At the scattering in proportion to the density of states in r2SCAN with spin-orbit coupling level, Ba<sub>3</sub>BiO<sub>5</sub> (space group C2) (temperature: 300, doping: 20) shows a S (n-type, 10²⁰ cm⁻³, 300 K, τ ∝ 1/DOS) of -44 uV/K and a thermoelectric power for 10²⁰ holes/cm³ at 300 K in the DOS scattering model of 136 uV/K.